We ran LDA on Sn3Rh2IrMn3Ti3 in Imm2, no. 44 (remark: doubtful: it includes the strain energy of another functional's geometry) and found that its ΔE_mix vs. F-43m TiMnRhSn and F-43m TiMnIrSn is -0.806 meV per atom.